DFT results

HSE06 hybrid DFT gives Bi substituting for Ge (next to 1 Ge and 3 Sn) in Sn5Ge5Si2 in Pm (1 in 10) (remark: doubtful: it includes the strain energy of another functional's geometry) a substitution energy of 0.9 eV.

mBEEF gives Ga substituting for Sn in Mg2SnZnO4 in Pm (1 in 4) a calculated widest gap near the Fermi level of 1.599 eV and a calculated gap between filled and empty levels of 0.000 eV.

DFT (PBEsol) predicts that BaMg2O14Si4Sr3 in Cm has a formation energy of -3.1 eV/atom.

r2SCAN meta-GGA gives Hf2TiNi4Ge4 in Immm a lattice constant a of 3.877 Å, a lattice constant b of 6.414 Å and a lattice constant c of 12.74 Å.

HSE06 hybrid DFT predicts that Br2CsF12Rb in R-3m has a density of 3.418 g/cm³, a mean distance to the nearest neighbour of 2.021 Å, a lattice constant a of 8.007 Å, a lattice constant c of 15.91 Å, a mean distance from Cs to its 12 nearest neighbours of 3.238 Å and a mean distance from Rb to its 12 nearest neighbours of 3.140 Å.

HSE06 hybrid DFT gives substitutional vanadium on the Ti site (site 2 of 2) in CSnTi3 in C2/m (1 in 18) a substitution energy of 0.5 eV.

HSEsol predicts that a F2O3Sr4(010) slab in C2/m (5.4 Å film) has an electron affinity of 1.4 eV.

r2SCAN meta-GGA predicts that H_i⁰ in FePd9Sn2 in P4/mmm (24-atom cell) has a density of states within about 0.4 eV of the Fermi level of 0.453 states/eV per atom, a spin polarisation near the Fermi level of -19.90 %, a net spin moment of the cell of 9.39 μB and a largest spin moment on one atom of 3.567 μB.

r2SCAN+D3(BJ) predicts that S8SnTaV2 in P2/m has a density of states within about 0.4 eV of the Fermi level of 0.364 states/eV per atom, a spin polarisation near the Fermi level of 81.54 % and a largest spin moment on one atom of 1.630 μB.

DFT (PBEsol) predicts that CuIr2La2 in Immm has a density of states within about 0.2 eV of the Fermi level of 0.619 states/eV per atom, a shear modulus (Hill average) of 26.71 GPa, a Young's modulus (Hill average) of 74.57 GPa, a Poisson's ratio (Hill average) of 0.396, a longitudinal speed of sound in a polycrystal of 3.649 km/s and a transverse speed of sound in a polycrystal of 1.514 km/s.

mBEEF predicts that P_Pd⁰ in MoP2Pd in P63/mmc (32-atom cell) has a density of states within about 0.4 eV of the Fermi level of 0.361 states/eV per atom.

HSE06 hybrid DFT predicts that GeSi2Sr3Zn3 in R32 has a formation energy of -0.5 eV/atom.

DFT-LDA gives As substituting for Ru (site 2 of 2) in 9R-BaRuO3 in R-3m (1 in 6) a density of states within about 0.4 eV of the Fermi level of 0.555 states/eV per atom.

DFT (PBEsol) predicts that N6TaTi2Zr3 in C2/m has a calculated band gap of 0.0 eV.

r2SCAN meta-GGA predicts that rutile VO2 in P42/mnm has a density of states within about 0.2 eV of the Fermi level of 0.455 states/eV per atom, a spin polarisation near the Fermi level of 100 % and a largest spin moment on one atom of 0.960 μB.

DFT (PBEsol) predicts that L12 Ir3Sc has a density of states within about 0.4 eV of the Fermi level of 0.923 states/eV per atom.